First-principles data

Crystal	Space group	System	Functional	max. principal optical refractive index extrapolated to zero photon energy	Single-oscillator energy E0 [eV]
wolframite-type magnesium wolframate	-	-	r²SCAN with the gap of HSE06, with independent particles	2.13	8.6
Pb₂ZrTiO₆ (lead zirconate titanate 50/50)	R3, no. 146	-	r²SCAN with the gap of HSE06, with independent particles	2.41	7.1
zinc-blende GaAs	F-43m	-	r²SCAN+rVV10 with the gap of HSE06, with independent particles	3.26	4.0
orthorhombic distrontium silicide	Pnma, no. 62	gap: G0W0	r²SCAN with the gap of G0W0 from r²SCAN, with independent particles	3.46	2.6
La₃SbO₃	C2/m, no. 12	-	r²SCAN with the gap of HSE06, with independent particles	3.04	2.8
KInTe₂	I4/mcm, no. 140	-	r²SCAN+rVV10 with the gap of HSE06, with independent particles	2.83	4.4
half-Heusler LiMgBi	F4̄3m, no. 216	gap: G0W0	r²SCAN+rVV10 with the gap of G0W0 from r²SCAN, with independent particles	3.03	3.8
KSbB₂O₆	Cc, no. 9	-	r²SCAN with the gap of HSE06, with independent particles	1.70	11.7